Computed values

rhombohedral Li₂ZrTeO₆ [R3], calculated at 300 K by r2SCAN => wavenumber below which modes carry 50% of the heat in a polycrystal with 100 nm grains 101 cm⁻¹, wavenumber below which modes carry 90% of the heat in a polycrystal with 100 nm grains 261 cm⁻¹
triclinic ScPSe₂S₂ [P-1], calculated at 300 K by r2SCAN+rVV10 => wavenumber below which modes carry 50% of the heat in a polycrystal with 100 nm grains 41 cm⁻¹, wavenumber below which modes carry 90% of the heat in a polycrystal with 100 nm grains 141 cm⁻¹